Relaxed structures from a DFT study of In on Hf's site near the interface of amorphous HfO2 on amorphous InGa3Zn2O8

They can include metastable forms and reference structures, such as a clean host or a free molecule. Learned potentials proposed many of the starting structures, and made any amorphous part.

A periodic cell (Ga30Hf39In11O160Zn20, charge +1), relaxed in HSE06:
260
Lattice="11 0 0 0 11 0 0 0 25.96" pbc="T T T"
Ga 0.875 4.784 0.197
O 0.651 1.316 0.363
Ga 1.824 9.322 0.553
O 4.323 10.98 0.687
O 4.521 5.724 0.756
O 0.51 8.056 0.849
O 10.298 5.798 0.949
O 3.47 8.444 0.909
Zn 4.777 1.885 0.999
In 9.727 2.432 1.077
O 7.699 9.929 1.301
Zn 7.288 0.815 1.71
O 1.851 5.497 1.664
O 7.206 5.835 1.704
Zn 7.086 7.943 1.773
In 9.791 9.781 1.784
O 1.079 10.366 1.923
Ga 1.429 1.3 2.092
Zn 5.696 4.592 2.059
Ga 4.525 9.789 2.118
O 3.177 2.041 2.209
O 6.207 2.642 2.167
O 0.61 3.043 2.344
Ga 0.535 6.757 2.259
O 9.025 7.755 2.333
O 9.338 0.839 2.435
In 3.487 6.788 2.43
Ga 8.91 5.606 2.541
O 8.921 3.712 2.575
Zn 2.662 3.865 2.701
O 5.251 8.102 2.865
O 5.798 0.082 3.05
O 1.741 7.838 3.153
O 4.242 4.97 3.4
O 10.61 5.797 3.548
O 3.357 10.174 3.489
Zn 7.514 2.923 3.624
Zn 4.043 1.029 3.731
Ga 1.511 9.654 3.689
Ga 0.199 4.076 3.841
O 10.331 9.634 3.908
O 1.177 0.79 4.029
O 8.204 6.061 4.314
In 10.089 0.808 4.412
In 9.057 7.985 4.455
Ga 6.782 10.713 4.539
O 1.92 4.29 4.574
Ga 5.473 7.927 4.712
O 7.117 8.938 4.724
O 3.504 7.002 4.925
O 8.071 1.015 4.99
O 10.334 2.982 5.029
O 6.633 3.571 5.178
Ga 3.446 5.157 5.15
O 3.691 1.889 5.382
Ga 7.232 5.227 5.584
O 1.65 9.419 5.57
O 5.906 6.474 5.718
In 1.864 1.16 5.991
O 5.977 0.323 6.082
Ga 2.82 8.172 6.136
Zn 5.031 2.971 6.222
O 10.74 0.267 6.412
O 9.739 7.981 6.412
O 4.627 8.817 6.354
Ga 10.435 3.557 6.748
Zn 0.066 9.327 6.703
Ga 7.507 1.321 6.81
O 4.025 4.611 6.829
Ga 4.751 10.517 7.127
O 10.654 5.272 7.213
O 8.004 5.265 7.293
O 3.027 0.047 7.439
Zn 5.638 7.289 7.394
O 0.78 2.375 7.473
O 9.047 2.491 7.481
Ga 9.139 6.709 7.571
O 6.31 2.456 7.68
O 2.113 7.625 7.746
Ga 10.233 1.032 7.998
O 8.247 0.109 8.128
O 7.378 7.77 8.149
Zn 0.968 6.085 8.244
O 0.533 9.877 8.619
Ga 4.171 4.782 8.748
Ga 7.333 9.503 8.736
O 5.679 10.565 8.72
In 7.676 3.724 8.795
O 4.552 6.812 8.907
Zn 1.844 2.683 9.015
Ga 2.271 10.412 8.989
O 3.761 2.991 9.131
O 10.21 7.056 9.14
Zn 5.388 1.761 9.256
O 5.962 4.746 9.502
Ga 2.885 7.54 9.5
O 2.404 5.608 9.55
O 10.191 1.147 9.822
Ga 10.771 8.829 9.948
O 3.484 9.324 9.871
O 8.936 9.45 9.925
O 2.072 0.871 10.04
Ga 8.5 0.577 10.188
O 7.364 2.053 10.232
O 9.109 4.27 10.192
In 6.261 6.686 10.214
O 6.377 8.92 10.454
Ga 9.572 5.992 10.576
O 1.341 7.933 10.604
O 1.184 3.305 10.71
Ga 4.948 10.151 10.759
O 4.899 1.024 10.984
O 8.14 6.964 11.101
Zn 0.62 0.515 11.222
Ga 1.84 5.011 11.334
In 3.172 2.138 11.433
Ga 7.978 8.835 11.467
O 10.992 5.533 11.597
O 3.467 4.154 11.69
In 10.295 3.344 11.766
O 10.952 9.675 11.759
O 8.029 10.811 11.837
O 5.069 6.703 11.92
Zn 6.757 2.535 11.961
Ga 1.036 8.128 12.496
O 10.581 1.437 12.572
Ga 4.692 5.075 12.624
O 4.936 9.915 12.663
O 2.034 6.372 12.791
O 2.311 0.97 12.937
O 5.972 3.856 12.972
Zn 9.738 10.761 13
Zn 5.576 8.04 13.203
O 7.452 8.61 13.214
O 0.963 3.71 13.327
O 9.386 4.385 13.441
O 10.5 7.512 13.441
O 7.511 1.721 13.625
Zn 3.263 10.376 13.679
In 6.813 10.704 13.697
Hf 0.114 5.545 13.799
O 2.132 8.687 13.911
Hf 1.008 1.94 14.258
O 4.234 5.207 14.426
Zn 8.961 8.094 14.447
Hf 3.102 6.935 14.708
O 8.809 10.392 14.651
O 7.388 2.507 14.809
O 4.783 1.882 14.981
O 4.917 7.851 14.967
Hf 5.55 3.712 15.082
O 0.434 0.05 15.238
O 10.113 2.292 15.175
O 1.579 5.721 15.258
Hf 8.874 4.004 15.436
O 5.952 10.365 15.488
O 7.077 5.001 15.604
O 10.079 5.614 15.593
O 3.053 10.49 15.605
O 2.137 2.505 15.727
Hf 9.661 0.57 16.05
O 7.989 7.857 16.06
Hf 1.373 9.481 16.318
Hf 4.555 0.571 16.39
Hf 6.149 8.62 16.542
O 2.639 7.724 16.573
O 10.92 7.888 16.674
Hf 0.606 5.963 17.009
O 0.103 3.817 17.138
O 5.342 3.83 17.121
O 10.29 10.177 17.447
O 8.433 4.078 17.5
Hf 1.898 2.979 17.57
O 5.436 7.031 17.596
O 6.044 1.088 17.71
Hf 6.787 5.403 17.729
O 9.378 1.567 17.836
Hf 9.141 8.302 17.759
O 7.515 9.547 17.947
O 4.884 9.642 17.89
O 3.521 1.694 17.979
O 2.238 4.952 17.985
O 2.149 9.928 18.015
Hf 3.592 8.017 18.449
O 0.984 1.476 18.597
O 8.217 6.675 18.599
Hf 9.926 3.451 18.752
Hf 5.322 2.697 18.861
O 10.72 5.655 18.873
O 1.635 7.489 19.081
Hf 10.169 0.274 19.214
Hf 6.508 10.861 19.296
Hf 2.708 0.32 19.447
O 6.118 4.597 19.45
O 10.091 8.324 19.571
O 3.809 6.383 19.698
O 6.968 1.976 19.878
Hf 1.744 5.582 19.924
O 4.681 0.836 20.062
O 0.842 3.721 20.091
O 3.345 9.346 20.134
O 8.438 10.692 20.139
O 8.836 4.386 20.171
O 0.8 10.641 20.284
O 9.9 1.96 20.39
O 4.164 3.347 20.431
Hf 9.423 6.353 20.397
Hf 0.898 8.649 20.603
O 6.186 9.667 20.983
O 2.371 1.508 21.151
Hf 4.71 5.236 21.16
Hf 7.6 3.219 21.311
O 0.359 6.651 21.296
O 8.056 7.579 21.303
Hf 0.566 2.243 21.463
O 2.626 5.482 21.746
Hf 8.146 9.521 21.82
Hf 4.405 8.965 21.893
Hf 4.222 1.931 22.016
O 6.594 4.836 21.989
O 5.286 7.093 22.029
O 10.28 9.334 21.986
O 2.293 8.32 22.15
O 9.08 5.557 22.398
O 6.215 2.097 22.535
O 4.231 10.892 22.549
O 4.226 3.905 22.898
Hf 7.224 6.592 22.92
O 8.686 2.744 22.95
O 0.454 3.426 23.061
Hf 1.643 6.662 23.087
O 0.428 0.878 23.214
O 7.213 8.622 23.487
O 8.697 10.671 23.5
Hf 10.691 10.092 23.759
Hf 9.648 4.326 23.859
O 3.173 1.658 24.029
O 0.379 8.144 24.006
O 4.283 8.871 24.036
Hf 7.104 2.158 24.416
O 3.124 6.297 24.41
O 0.315 5.723 24.509
O 5.803 5.898 24.483
Hf 1.265 2.138 24.627
Hf 3.939 10.813 24.571
O 6.094 0.254 24.695
O 8.53 6.492 24.673
Hf 4.146 4.428 24.763
O 1.937 10.255 24.96
O 8.037 3.883 25.061
Hf 7.505 9.886 25.128
O 5.424 2.965 25.411
Hf 10.213 7.294 25.395
Hf 4.652 7.401 25.358
O 10.679 3.449 25.506
O 2.33 3.777 25.459
O 9.614 9.355 25.514
Zn 7.245 5.459 25.8
O 8.211 1.276 25.911
O 6.315 8.318 25.952

A periodic cell (Ga30Hf39In11O160Zn20, charge -1), relaxed in HSE06:
260
Lattice="11 0 0 0 11 0 0 0 25.96" pbc="T T T"
O 6.248 8.407 0.022
Ga 0.859 4.855 0.163
O 0.638 1.35 0.402
Ga 1.794 9.37 0.562
O 4.5 5.758 0.742
O 4.283 10.995 0.669
O 0.472 8.107 0.847
O 10.264 5.851 0.936
O 3.426 8.465 0.913
Zn 4.763 1.897 0.992
In 9.756 2.446 1.11
O 7.71 9.973 1.295
O 1.816 5.52 1.65
Zn 7.292 0.858 1.686
O 7.176 5.856 1.703
Zn 7.068 7.973 1.78
In 9.78 9.809 1.823
O 1.043 10.38 1.954
Ga 1.406 1.297 2.148
O 6.218 2.624 2.141
Zn 5.698 4.582 2.076
Ga 4.494 9.779 2.091
O 3.153 2.036 2.19
Ga 0.502 6.778 2.253
O 9.005 7.79 2.347
O 0.592 3.034 2.402
O 9.353 0.858 2.471
Ga 8.888 5.622 2.529
In 3.46 6.771 2.451
O 8.904 3.733 2.554
Zn 2.61 3.854 2.696
O 5.214 8.086 2.861
O 5.771 0.056 2.974
O 1.714 7.852 3.136
O 4.218 4.917 3.366
O 10.588 5.802 3.539
O 3.34 10.171 3.475
Zn 7.551 2.873 3.619
Zn 4.047 1.013 3.711
Ga 1.507 9.657 3.728
Ga 0.153 4.079 3.89
O 10.294 9.641 3.967
O 1.172 0.759 4.083
O 8.182 6.06 4.289
In 10.086 0.789 4.501
In 9.047 7.963 4.492
Ga 6.746 10.656 4.456
O 1.887 4.299 4.559
Ga 5.441 7.885 4.711
O 7.093 8.893 4.674
O 8.02 0.974 4.926
O 3.474 6.912 4.872
O 10.251 2.963 5.034
O 6.591 3.583 5.079
Ga 3.454 5.069 5.154
O 3.674 1.972 5.277
Ga 7.218 5.201 5.548
O 1.614 9.302 5.578
O 5.898 6.446 5.714
O 5.86 0.248 5.952
In 1.902 1.247 6.027
Ga 2.769 8.036 6.124
Zn 5.059 2.918 6.168
O 4.578 8.702 6.328
O 9.745 7.896 6.438
O 10.811 0.319 6.545
Zn 0.028 9.311 6.7
Ga 7.436 1.11 6.752
Ga 10.445 3.406 6.802
O 4.063 4.544 6.824
Ga 4.751 10.385 7.107
O 1.037 2.626 7.328
O 7.966 5.186 7.25
O 10.559 5.152 7.268
O 3.037 0.008 7.38
Zn 5.67 7.237 7.418
O 9.076 2.333 7.547
O 6.313 2.329 7.559
Ga 9.13 6.618 7.614
O 2.062 7.427 7.699
O 8.31 10.762 7.742
Ga 9.903 0.662 8.164
O 7.426 7.65 8.194
Zn 0.933 5.903 8.273
O 5.805 10.403 8.585
In 7.681 3.623 8.673
O 0.45 9.782 8.65
Ga 4.206 4.684 8.763
Ga 7.463 9.415 8.829
O 4.551 6.68 8.885
Ga 2.223 10.35 8.904
Zn 1.787 2.658 9.028
O 3.775 2.89 9.147
Zn 5.474 1.566 9.19
O 10.227 6.893 9.197
Ga 2.864 7.406 9.439
O 6.003 4.663 9.516
O 2.387 5.47 9.582
O 3.478 9.188 9.575
O 1.957 0.785 9.97
O 9.926 0.985 9.979
Ga 10.745 8.687 10.005
O 7.175 2.087 10.084
O 8.966 9.305 10.071
In 6.332 6.638 10.198
O 8.86 4.2 10.384
O 6.431 8.819 10.447
O 1.365 7.824 10.601
O 4.804 0.703 10.742
Ga 9.574 5.87 10.671
Ga 4.889 9.888 10.677
O 1.166 3.159 10.776
Ga 8.34 0.979 10.983
Zn 0.475 0.43 11.111
O 8.168 6.873 11.146
In 3.31 2.005 11.226
Ga 1.868 4.835 11.391
Zn 7.332 3.504 11.601
Ga 7.968 8.832 11.643
O 3.545 4.028 11.701
O 10.993 5.32 11.687
O 0.086 9.585 11.828
O 5.115 6.657 11.881
In 10.362 3.143 12.097
O 7.716 10.691 12.103
O 8.497 2.149 12.422
O 4.55 9.364 12.384
Ga 4.754 5.042 12.543
Ga 1.151 8.041 12.494
O 0.061 1.256 12.808
O 2.118 6.305 12.817
O 2.888 0.96 12.955
O 6.25 4.099 12.991
Zn 5.724 8.055 13.197
O 7.622 8.261 13.332
O 1.243 3.671 13.396
O 10.617 7.412 13.408
Zn 10.35 10.426 13.446
Zn 3.507 10.218 13.644
O 9.687 4.267 13.807
Hf 0.266 5.523 13.883
O 2.135 8.605 14.046
In 7.371 0.761 14.057
Hf 1.593 1.874 14.151
O 4.304 5.22 14.378
Zn 8.953 7.538 14.517
O 5.703 2.005 14.724
Hf 3.196 6.918 14.713
O 8.972 10.646 14.744
O 4.943 7.899 14.97
O 0.554 10.795 15.041
Hf 5.732 3.981 15.059
O 6.008 10.557 15.334
O 8.552 2.211 15.39
O 1.681 5.681 15.375
O 3.058 2.454 15.527
O 3.257 10.596 15.53
O 7.298 5.062 15.627
O 10.109 5.972 15.625
O 0.464 2.138 15.823
Hf 9.115 4.112 15.805
Hf 9.924 0.852 16.094
Hf 4.611 0.956 16.127
O 7.969 7.898 16.15
Hf 1.57 9.466 16.153
Hf 6.169 8.848 16.44
O 2.721 7.689 16.6
O 0.005 8.112 16.727
O 5.41 3.94 17.056
O 10.956 4.106 17.057
Hf 0.674 6.193 17.074
Hf 1.837 2.976 17.17
O 10.094 10.383 17.512
O 5.945 1.197 17.641
O 5.474 7.168 17.571
O 8.448 4.283 17.742
Hf 9.138 8.494 17.739
Hf 6.841 5.604 17.811
O 9.527 1.824 17.917
O 3.492 1.864 17.918
O 7.48 9.673 17.922
O 2.143 10.094 17.906
O 2.17 4.827 18.022
O 4.936 9.694 17.952
Hf 3.685 8.068 18.438
O 1.053 1.788 18.613
O 8.238 6.842 18.686
Hf 5.272 2.824 18.813
Hf 10.055 3.635 18.898
O 10.758 5.76 18.918
O 1.662 7.511 19.001
Hf 6.396 10.918 19.216
Hf 10.066 0.415 19.258
Hf 2.665 0.492 19.327
O 6.084 4.743 19.446
O 10.133 8.426 19.553
O 3.831 6.435 19.677
O 6.905 2.088 19.821
Hf 1.773 5.618 19.92
O 4.622 0.925 20.01
O 3.256 9.406 20.105
O 8.35 10.798 20.123
O 0.772 10.778 20.193
O 0.726 3.901 20.342
O 8.87 4.519 20.291
O 4.182 3.434 20.443
Hf 9.456 6.502 20.437
O 9.863 2.071 20.475
Hf 0.964 8.765 20.509
O 6.131 9.737 20.935
O 2.368 1.584 21.156
Hf 4.731 5.317 21.178
Hf 7.592 3.27 21.279
O 0.401 6.792 21.279
O 8.054 7.683 21.332
Hf 0.565 2.279 21.518
O 2.651 5.593 21.752
Hf 8.089 9.628 21.802
Hf 4.367 9.046 21.869
O 10.252 9.468 21.938
Hf 4.213 1.998 21.996
O 6.625 4.913 21.994
O 5.277 7.179 22.016
O 2.274 8.44 22.153
O 6.22 2.153 22.523
O 9.12 5.726 22.511
O 4.242 10.96 22.54
O 8.689 2.798 22.927
O 4.229 3.965 22.904
Hf 7.219 6.686 22.95
O 0.48 3.452 23.13
Hf 1.624 6.77 23.067
O 0.419 0.93 23.244
O 7.134 8.73 23.466
O 8.654 10.746 23.492
Hf 10.646 10.149 23.734
Hf 9.674 4.341 23.833
O 3.168 1.708 24.035
O 0.335 8.213 23.979
O 4.251 8.923 24.023
Hf 7.099 2.229 24.412
O 3.085 6.357 24.415
O 0.292 5.792 24.5
O 5.771 5.973 24.473
Hf 3.927 10.861 24.567
O 6.085 0.326 24.718
Hf 1.272 2.166 24.672
Hf 4.131 4.488 24.773
O 8.418 6.717 24.758
O 8.019 3.989 24.997
O 1.927 10.314 24.976
Hf 7.485 9.933 25.129
O 5.417 3.026 25.414
Hf 10.18 7.363 25.388
Hf 4.61 7.458 25.361
O 10.666 3.498 25.527
O 2.32 3.824 25.464
O 9.595 9.428 25.497
Zn 7.216 5.525 25.795
O 8.222 1.363 25.902

A periodic cell (Ga30Hf39In11O160Zn20, net moment 1 μB), relaxed in HSE06:
260
Lattice="11 0 0 0 11 0 0 0 25.96" pbc="T T T"
Ga 0.874 4.776 0.207
O 0.657 1.309 0.35
Ga 1.831 9.307 0.549
O 4.523 5.714 0.746
O 4.319 10.976 0.674
O 0.564 7.997 0.803
O 10.293 5.782 0.946
O 3.483 8.44 0.903
Zn 4.774 1.882 1.002
In 9.714 2.437 1.072
O 7.689 9.931 1.301
Zn 7.282 0.821 1.714
O 1.855 5.486 1.668
O 7.205 5.84 1.702
Zn 7.092 7.944 1.78
In 9.783 9.796 1.788
O 1.054 10.347 1.901
Ga 1.419 1.296 2.087
Zn 5.708 4.588 2.081
Ga 4.526 9.788 2.113
O 3.17 2.038 2.196
O 6.213 2.634 2.154
O 0.598 3.044 2.328
Ga 0.532 6.749 2.255
O 9.048 7.763 2.313
O 9.332 0.845 2.426
In 3.485 6.79 2.438
Ga 8.907 5.595 2.543
O 8.902 3.706 2.566
Zn 2.674 3.86 2.703
O 5.252 8.101 2.859
O 5.784 0.078 3.044
O 1.73 7.84 3.143
O 4.246 4.975 3.395
O 10.607 5.789 3.542
O 3.337 10.175 3.463
Zn 7.521 2.888 3.641
Zn 4.03 1.022 3.729
Ga 1.493 9.655 3.685
Ga 0.206 4.072 3.838
O 10.33 9.643 3.903
O 1.171 0.79 4.007
O 8.194 6.075 4.298
In 10.083 0.817 4.414
In 9.063 7.99 4.452
Ga 6.777 10.72 4.535
O 1.927 4.29 4.56
Ga 5.477 7.937 4.711
O 7.124 8.944 4.7
O 3.493 7.006 4.917
O 8.051 1.051 4.96
O 10.331 2.988 5.024
O 6.607 3.594 5.149
Ga 3.448 5.162 5.154
O 3.688 1.893 5.369
Ga 7.228 5.235 5.576
O 1.646 9.423 5.564
O 5.9 6.481 5.716
In 1.86 1.163 5.989
O 5.986 0.315 6.088
Ga 2.82 8.18 6.138
Zn 5.026 2.978 6.214
O 4.629 8.826 6.347
O 10.735 0.273 6.405
O 9.74 7.989 6.408
Ga 10.429 3.568 6.748
Zn 0.067 9.335 6.713
Ga 7.507 1.331 6.808
O 4.012 4.612 6.833
Ga 4.753 10.522 7.138
O 10.658 5.29 7.191
O 8.005 5.266 7.28
O 3.026 0.053 7.439
Zn 5.639 7.298 7.396
O 0.771 2.384 7.476
O 9.043 2.498 7.477
Ga 9.147 6.707 7.564
O 6.305 2.469 7.665
O 2.115 7.645 7.753
Ga 10.231 1.039 7.998
O 8.253 0.111 8.114
Zn 0.974 6.094 8.233
O 7.379 7.772 8.158
O 0.533 9.893 8.628
Ga 7.339 9.511 8.737
O 5.671 10.6 8.744
In 7.669 3.733 8.798
Ga 4.167 4.786 8.753
O 4.551 6.822 8.91
Zn 1.837 2.692 9.016
Ga 2.276 10.421 8.993
O 3.758 2.989 9.15
O 10.222 7.063 9.138
Zn 5.386 1.762 9.246
O 5.952 4.748 9.511
Ga 2.89 7.554 9.508
O 2.401 5.617 9.552
O 10.185 1.161 9.829
O 3.489 9.342 9.892
O 8.942 9.46 9.93
Ga 10.775 8.832 9.951
O 2.081 0.878 10.053
Ga 8.49 0.584 10.182
O 7.356 2.056 10.214
O 9.121 4.28 10.184
In 6.272 6.693 10.208
O 6.381 8.931 10.461
Ga 9.577 6.003 10.57
O 1.347 7.944 10.619
O 1.178 3.312 10.717
Ga 4.962 10.175 10.765
O 4.942 1.069 11.04
O 8.149 6.972 11.116
Zn 0.605 0.523 11.207
Ga 1.832 5.027 11.326
In 3.167 2.156 11.432
Ga 7.985 8.841 11.47
O 10.992 5.544 11.608
O 3.45 4.173 11.703
In 10.278 3.346 11.757
O 10.957 9.687 11.774
O 8.03 10.82 11.845
Zn 6.625 2.433 11.941
O 5.08 6.704 11.924
Ga 1.033 8.146 12.51
O 10.592 1.447 12.583
Ga 4.7 5.075 12.617
O 4.934 9.923 12.673
O 2.033 6.391 12.807
O 2.324 0.987 12.956
O 5.947 3.824 12.967
Zn 9.733 10.775 12.994
Zn 5.575 8.046 13.198
O 7.45 8.618 13.222
O 0.963 3.72 13.34
O 9.389 4.396 13.446
O 10.506 7.521 13.465
O 7.501 1.718 13.62
Zn 3.263 10.388 13.679
In 6.814 10.701 13.704
Hf 0.117 5.553 13.802
O 2.118 8.701 13.946
Hf 1.011 1.951 14.254
O 4.241 5.213 14.426
Zn 8.96 8.113 14.445
Hf 3.105 6.93 14.704
O 8.82 10.394 14.659
O 7.383 2.514 14.799
O 4.786 1.878 14.987
O 4.919 7.856 14.969
Hf 5.551 3.709 15.072
O 10.109 2.296 15.181
O 0.448 0.058 15.258
O 1.586 5.719 15.265
Hf 8.869 4.004 15.42
O 5.966 10.366 15.505
O 7.072 5.002 15.602
O 10.085 5.607 15.604
O 3.07 10.487 15.61
O 2.143 2.507 15.733
Hf 9.672 0.57 16.052
O 7.992 7.857 16.063
Hf 1.39 9.474 16.301
Hf 4.565 0.569 16.394
Hf 6.151 8.613 16.543
O 2.649 7.717 16.578
O 10.928 7.887 16.68
Hf 0.61 5.96 17.01
O 0.112 3.811 17.147
O 5.348 3.821 17.122
O 8.435 4.073 17.494
O 10.277 10.172 17.457
Hf 1.904 2.976 17.574
O 5.438 7.023 17.599
O 6.052 1.082 17.718
Hf 6.788 5.394 17.726
O 9.38 1.564 17.843
Hf 9.144 8.298 17.759
O 4.889 9.633 17.901
O 3.527 1.688 17.984
O 2.246 4.949 17.989
O 7.513 9.533 17.961
O 2.154 9.921 18.01
Hf 3.595 8.012 18.448
O 0.988 1.469 18.598
O 8.22 6.667 18.597
Hf 9.925 3.445 18.746
Hf 5.327 2.692 18.863
O 10.724 5.651 18.875
O 1.638 7.484 19.084
Hf 10.17 0.268 19.218
Hf 6.509 10.852 19.302
Hf 2.709 0.312 19.445
O 6.118 4.593 19.451
O 10.093 8.316 19.574
O 3.812 6.38 19.704
O 6.972 1.972 19.882
Hf 1.746 5.577 19.924
O 4.683 0.829 20.065
O 0.844 3.717 20.091
O 3.343 9.34 20.137
O 8.44 10.688 20.145
O 8.833 4.38 20.162
O 0.804 10.632 20.281
O 9.9 1.957 20.395
O 4.165 3.342 20.432
Hf 9.425 6.346 20.392
Hf 0.9 8.642 20.605
O 6.19 9.662 20.994
O 2.371 1.504 21.148
Hf 4.711 5.229 21.163
Hf 7.606 3.214 21.313
O 0.361 6.645 21.296
O 8.06 7.573 21.301
Hf 0.566 2.244 21.464
O 2.626 5.473 21.747
Hf 8.155 9.514 21.825
Hf 4.405 8.957 21.894
Hf 4.221 1.925 22.017
O 6.595 4.828 21.989
O 5.293 7.088 22.029
O 10.286 9.337 21.983
O 2.295 8.312 22.154
O 9.081 5.543 22.384
O 6.215 2.089 22.53
O 4.224 10.884 22.544
O 4.228 3.901 22.9
Hf 7.231 6.583 22.917
O 8.681 2.746 22.959
O 0.447 3.428 23.058
Hf 1.642 6.652 23.091
O 0.431 0.875 23.21
O 7.241 8.607 23.496
O 8.706 10.665 23.502
Hf 10.699 10.086 23.763
Hf 9.638 4.334 23.873
O 3.17 1.65 24.023
O 0.361 8.129 23.988
O 4.294 8.865 24.034
Hf 7.1 2.147 24.415
O 3.133 6.297 24.403
O 0.318 5.715 24.512
O 5.813 5.892 24.479
Hf 1.262 2.141 24.622
Hf 3.933 10.805 24.568
O 6.09 0.242 24.68
O 8.547 6.438 24.66
Hf 4.149 4.427 24.769
O 1.933 10.232 24.946
O 8.04 3.859 25.086
Hf 7.51 9.891 25.134
O 5.421 2.954 25.4
Hf 10.213 7.287 25.397
Hf 4.662 7.396 25.362
O 10.679 3.441 25.502
O 2.33 3.776 25.452
O 9.623 9.345 25.521
Zn 7.241 5.443 25.805
O 8.21 1.245 25.893
O 6.33 8.308 25.945
